Computed values

Compound & Symmetry & System & lab value & Theory & Calculated VBM–CBM gap [eV] \\
\hline
SnPTe$_{3}$ & No. 14 & - & - & HSE06@PBE & 1.0 \\
InF$_{3}$ & No. 167 & - & band gap 8.2 eV & GW (G₀W₀@PBE) & 7.4 \\
ordered Zr$_{0.25}$Ti$_{0.75}$Se$_{2}$ & No. 115 & - & - & rev-vdW-DF2 & 0.0 \\
AuCuIn$_{8}$ & No. 21 & -4.5% biaxial strain in the (001) plane, other dimensions held & - & GGA-PBEsol & 0.0 \\